Task: estimate the r²SCAN+rVV10 with HSE06 band edges result for a tetragonal YSi2(001)/cubic SrTiO3(100) stack (remark: this method failed a lab check: a barrier's change between two metals on one substrate).
Answer: φBn 0.42 eV and φBp 2.91 eV

Task: estimate the r²SCAN+rVV10 result for PtSeTe on Mo0.25W0.75S2.
Answer: Eb 15.94 meV/Å², interlayer distance d 3.617 angstrom and interface dipole (ID) -0.089 eV

Q: What does r²SCAN+rVV10 give for a film of cubic LaMg2(110) on cubic Bi4Si3O12(110) (remark: this method failed a lab check: work of separation)?
A: The separation work is 3.35 J/m².

Q: What does r²SCAN+rVV10 give for a film of δ-NbN(100) on rhombohedral RbTbS2(10-14)?
A: The closest atomic contact across the interface is 2.38 angstrom and the dipole-induced potential shift at the interface is 0.56 eV.

Q: What does r²SCAN give for As_Ge or As_Si at the SiO2/Si0.75Ge0.25(001) interface (1.66×10¹⁴ cm⁻²) (remark: a nearly equal site gives another shift; energies inside the oxide are probably several eV too high; an idealized interface; this method failed its lab check)?
A: The E(Ge site, bulk Si0.75Ge0.25) − E(main interface site) is -0.09 eV, the E(Si site, bulk Si0.75Ge0.25) − E(main interface site) is -0.01 eV, the ΔE (replacing Ge in Si0.75Ge0.25 atomic layer 6, with respect to the main interface site) is -0.03 eV, the relative energy (substituting for Ge in atomic layer 3 of Si0.75Ge0.25, vs. main interface site) is 0.09 eV, the energy at the Si site in the second atomic layer of Si0.75Ge0.25 relative to the main interface site is 0.04 eV and the energy at the Ge site in the second atomic layer of Si0.75Ge0.25 relative to the main interface site is 0.00 eV.

Q: What does r²SCAN give for ZrW2 on diamond(111)?
A: The γ_int is 3.26 J/m².

Task: estimate the r²SCAN with HSE06 band edges result for Lu on ZnS(110) (remark: this method failed a lab check: a barrier's change between two contacts on one III–V crystal; this method failed a lab check: a barrier's change between two nitrides or other such compounds on Si or Ge).
Answer: φBn 0.56 eV and φBp 2.80 eV

Task: estimate the r²SCAN result for Ru with O in solid solution (400 K).
Answer: grain-boundary segregation free energy ΔG_seg -1.344 eV, minimum segregation energy -1.629 eV and volume change per solute atom 11.207 Å³

Q: What does r²SCAN with HSE06 band edges give for TiN on BeTe(001) (remark: this method failed a lab check: a barrier's change between two contacts on one III–V crystal; this method failed a lab check: a barrier's change between two nitrides or other such compounds on Si or Ge)?
A: The φBn is 1.99 eV and the φBp is 0.42 eV.

Q: What does r²SCAN+rVV10 give for a film of fergusonite GdNbO4(010) on zircon-type ZrSiO4(110)?
A: The separation work is 1.19 J/m², the closest atomic contact across the interface is 2.05 angstrom and the dipole-induced potential shift at the interface is -0.75 eV.

Q: What does r²SCAN+rVV10 give for the Pd(111)/LaOCl(001) interface?
A: The equilibrium interfacial distance d0 is 2.35 angstrom.

Task: estimate the r²SCAN result for amorphous SiO2/predominantly crystalline HfO2 with an oxide layer of 75% gadolinium and 25% zirconium (remark: a learned potential made the glass).
Answer: threshold-voltage change (ΔVTH) -0.244 V, increase in total thickness (Δd) 2.614 angstrom and energy difference ΔE per cation relative to the parent oxide crystal -0.064 eV

Q: What does dielectric-dependent PBE0 give for amorphous Ca2Nb2O7 on 4H-SiC (remark: a learned potential made the glass)?
A: The calculated electronic band gap of the insulating layer is 6.002 eV.

Q: What does r²SCAN+rVV10 give for a film of trigonal Ta2C(0001) on cubic Rb2S(111)?
A: The closest atomic contact across the interface is 3.88 angstrom and the dipole-induced potential shift at the interface is 2.16 eV.

Q: What does r²SCAN give for InGaAs2(001) covered by Zr5Si3?
A: The γ_int is 0.03 J/m².

Q: What does r²SCAN+rVV10 give for a film of orthorhombic BaCO3(101) on orthorhombic SrBi2Ta2O9(100)?
A: The closest atomic contact across the interface is 2.44 angstrom.

Q: What does r²SCAN+rVV10 give for a film of cubic LaSn3(100) on D03 LaMg3(100)?
A: The separation work is 1.98 J/m², the closest atomic contact across the interface is 2.86 angstrom and the contact potential across the interface is 1.34 eV.

Q: What does r²SCAN give for the interface between crystalline Ti3ScN4 and a-Al2O3 (remark: a learned potential made the glass)?
A: The workfunction of the detached gate metal is 2.415 eV and the unrelaxed W_sep is 1.220 J/m².

Task: estimate the r²SCAN+rVV10 result for a film of hexagonal Ti2GaC(10-10) on trigonal Te(10-10) (remark: this method failed a lab check: work of separation).
Answer: separation work 1.25 J/m²

Task: estimate the r²SCAN+rVV10 result for I41/a SrMoO4(001) on F-43m ZnS(100).
Answer: separation work 0.82 J/m², closest atomic contact across the interface 2.16 angstrom and dipole-induced potential shift at the interface -1.00 eV

Q: What does r²SCAN with HSE06 band edges give for InP(001) covered by Yb (remark: this method failed a lab check: a barrier's change between two contacts on one III–V crystal; this method failed a lab check: a barrier's change between two nitrides or other such compounds on Si or Ge)?
A: The φBn is 0.14 eV and the φBp is 1.19 eV.

Task: estimate the r²SCAN+rVV10 result for a film of cubic CoCr2O4(111) on trigonal PtS2(0001).
Answer: separation work 0.30 J/m², closest atomic contact across the interface 1.50 angstrom and dipole-induced potential shift at the interface -0.31 eV

Task: estimate the a dielectric-dependent hybrid + SOC result for NaTaO3/K0.5Na0.5NbO3 on K0.5Na0.5NbO3(001) (remark: this method failed a lab check: barrier for electrons).
Answer: CBO (second layer relative to the first layer) -0.937 eV

Q: What does r²SCAN+rVV10 give for P63/mmc C(0001) on Fm-3m PbS(100) (remark: this method failed a lab check: work of separation)?
A: The separation work is 0.36 J/m².